DFT results

Task: estimate the r²SCAN result for Ga2In8As3PSb6 (Pm).
Answer: ΔH_mix relative to GaIn₄As₂Sb₃ (R3m) and GaIn₄P₂Sb₃ (R3m) 0.254 meV per atom